First-principles data

G0W0@ωB97X-D3(BJ)//ωB97X-D3(BJ) run on gaseous NiS, name: nickel monosulfide (remark: not checked against measurements) finished: binding energy of the occupied level numbered 13 from the HOMO, degenerate sets counted once = 20.7 eV
G0W0@ωB97X-D3(BJ)//ωB97X-D3(BJ) run on gaseous NiCl2, name: nickel dichloride (remark: not checked against measurements) finished: binding energy of the occupied level numbered 13 from the HOMO, degenerate sets counted once = 25.0 eV, binding energy of the occupied level numbered 14 from the HOMO, degenerate sets counted once = 25.2 eV
G0W0@ωB97X-D3(BJ)//ωB97X-D3(BJ) run on gaseous HfCpBr2, name: dibromo(cyclopentadienyl)hafnium (remark: not checked against measurements) finished: binding energy of the occupied level numbered 13 from the HOMO, degenerate sets counted once = 18.7 eV, binding energy of the occupied level numbered 14 from the HOMO, degenerate sets counted once = 23.1 eV, binding energy of the occupied level numbered 15 from the HOMO, degenerate sets counted once = 23.3 eV, binding energy of the occupied level numbered 16 from the HOMO, degenerate sets counted once = 27.8 eV
G0W0@ωB97X-D3(BJ)//ωB97X-D3(BJ) run on gaseous RuHF2, name: difluorohydridoruthenium (remark: not checked against measurements) finished: binding energy of the occupied level numbered 13 from the HOMO, degenerate sets counted once = 17.1 eV, binding energy of the occupied level numbered 14 from the HOMO, degenerate sets counted once = 35.4 eV, binding energy of the occupied level numbered 15 from the HOMO, degenerate sets counted once = 36.0 eV
G0W0@ωB97X-D3(BJ)//ωB97X-D3(BJ) run on gaseous InMe(nPr), name: methyl(propyl)indium (remark: not checked against measurements) finished: binding energy of the occupied level numbered 13 from the HOMO, degenerate sets counted once = 19.1 eV, binding energy of the occupied level numbered 14 from the HOMO, degenerate sets counted once = 21.4 eV, binding energy of the occupied level numbered 15 from the HOMO, degenerate sets counted once = 21.7 eV, binding energy of the occupied level numbered 16 from the HOMO, degenerate sets counted once = 23.8 eV, binding energy of the occupied level numbered 17 from the HOMO, degenerate sets counted once = 24.7 eV
G0W0@ωB97X-D3(BJ)//ωB97X-D3(BJ) run on gaseous P(tBu)Cl2, name: (tert-butyl)dichlorophosphine finished: binding energy of the occupied level numbered 13 from the HOMO, degenerate sets counted once = 17.8 eV
G0W0@ωB97X-D3(BJ)//ωB97X-D3(BJ) run on gaseous AsMe2(NEt2), name: (diethylamino)dimethylarsine finished: binding energy of the occupied level numbered 13 from the HOMO, degenerate sets counted once = 17.7 eV, binding energy of the occupied level numbered 14 from the HOMO, degenerate sets counted once = 19.2 eV
G0W0@ωB97X-D3(BJ)//ωB97X-D3(BJ) run on gaseous Mn(NH2)(CO)3, name: amidotricarbonylmanganese (remark: not checked against measurements) finished: binding energy of the occupied level numbered 13 from the HOMO, degenerate sets counted once = 25.9 eV, binding energy of the occupied level numbered 14 from the HOMO, degenerate sets counted once = 34.7 eV
G0W0@ωB97X-D3(BJ)//ωB97X-D3(BJ) run on gaseous Cr(CO)5(PH3), name: pentacarbonyl(phosphine)chromium (remark: not checked against measurements) finished: binding energy of the occupied level numbered 13 from the HOMO, degenerate sets counted once = 22.0 eV, binding energy of the occupied level numbered 14 from the HOMO, degenerate sets counted once = 34.4 eV
G0W0@ωB97X-D3(BJ)//ωB97X-D3(BJ) run on gaseous Mo(O2CH)3, name: tris(formato)molybdenum (remark: not checked against measurements) finished: binding energy of the occupied level numbered 13 from the HOMO, degenerate sets counted once = 20.7 eV, binding energy of the occupied level numbered 14 from the HOMO, degenerate sets counted once = 21.0 eV, binding energy of the occupied level numbered 15 from the HOMO, degenerate sets counted once = 31.0 eV, binding energy of the occupied level numbered 16 from the HOMO, degenerate sets counted once = 34.1 eV
G0W0@ωB97X-D3(BJ)//ωB97X-D3(BJ) run on gaseous Mo(CO)4(OH2), name: aquatetracarbonylmolybdenum (remark: not checked against measurements) finished: binding energy of the occupied level numbered 13 from the HOMO, degenerate sets counted once = 18.6 eV, binding energy of the occupied level numbered 14 from the HOMO, degenerate sets counted once = 21.1 eV, binding energy of the occupied level numbered 15 from the HOMO, degenerate sets counted once = 33.2 eV, binding energy of the occupied level numbered 16 from the HOMO, degenerate sets counted once = 34.3 eV
G0W0@ωB97X-D3(BJ)//ωB97X-D3(BJ) run on gaseous Hf(OEt)2, name: diethoxohafnium (remark: not checked against measurements) finished: binding energy of the occupied level numbered 13 from the HOMO, degenerate sets counted once = 20.5 eV, binding energy of the occupied level numbered 14 from the HOMO, degenerate sets counted once = 24.0 eV, binding energy of the occupied level numbered 15 from the HOMO, degenerate sets counted once = 30.2 eV
G0W0@ωB97X-D3(BJ)//ωB97X-D3(BJ) run on gaseous MoOCl2, name: dichlorooxomolybdenum (remark: not checked against measurements) finished: binding energy of the occupied level numbered 13 from the HOMO, degenerate sets counted once = 24.9 eV, binding energy of the occupied level numbered 14 from the HOMO, degenerate sets counted once = 29.2 eV
G0W0@ωB97X-D3(BJ)//ωB97X-D3(BJ) run on gaseous RuClBr2, name: dibromochlororuthenium (remark: not checked against measurements) finished: binding energy of the occupied level numbered 13 from the HOMO, degenerate sets counted once = 12.9 eV, binding energy of the occupied level numbered 14 from the HOMO, degenerate sets counted once = 13.1 eV, binding energy of the occupied level numbered 15 from the HOMO, degenerate sets counted once = 13.2 eV, binding energy of the occupied level numbered 16 from the HOMO, degenerate sets counted once = 13.6 eV, binding energy of the occupied level numbered 17 from the HOMO, degenerate sets counted once = 13.7 eV, binding energy of the occupied level numbered 18 from the HOMO, degenerate sets counted once = 13.9 eV